compound; space group; functional; result; experiment
cadmoselite (cadmium selenide); -; HSE06; "calculated minimum direct band gap 1.53 eV; calculated Eg^SOC 1.40 eV; theoretical density 5.48 g/cc; energy above the lowest-energy combination of other phases -432 meV atom⁻¹"; band gap 1.75 eV (hexagonal, 293 K), band gap 1.73 eV (wurtzite), density 5.66 g/cm³ (cadmoselite, wurtzite type, X-ray density)
CuScSe2 (copper scandium selenide); P3m1; HSE06; "calculated minimum direct band gap 2.26 eV; calculated Eg^SOC 1.46 eV"; -
Ba3MoO6 (barium molybdenum oxide); R-3; HSE06; calculated minimum direct band gap 3.80 eV; -
Mn3Ga2O8; C2/m; r²SCAN+U; calculated minimum direct band gap 0.97 eV; -